Formula & Symmetry & Functional & Result \\
\hline
Ni9V2Mg & P4/mmm & r2SCAN & quadrupole coupling size (V) 0.523 MHz; highest NQR line (V) 0.112 MHz \\
Bi2GaLa7N2 & I4/mmm & r²SCAN+rVV10 & interband ε2 (3 eV) 11; interband ε2 (5 eV) 8.7 \\
Mn2GdRaO5 & P4/mmm & r²SCAN+U & daylight through a 10 nm film 93 %; width of hyperbolic range 1.03 eV; mean interband ε2 from 800 to 2500 nm 0.07 \\
Zn2TlRb2F7 & I4/mmm & r2SCAN & hole mass (in the ab plane) 1.3 m_e \\
Hf8Mg & I4/mmm & r2SCAN & resistivity times mean free path along worst axis 29.3 ×10⁻¹⁶ Ω m² \\
C30H30HgN4 & P-1 & HSE06 & theoretical band gap 2.5 eV \\
ReK4O4 & C2/m & r2SCAN & largest spin moment within a sphere 0.38 μB \\
Zn2Au2Mg2Sr & R-3m & r2SCAN & mean Bader charge (Sr) 1.41 e; mean Bader charge (Mg) 1.53 e; mean Bader charge (Au) -2.07 e; mean Bader charge (Zn) -0.17 e \\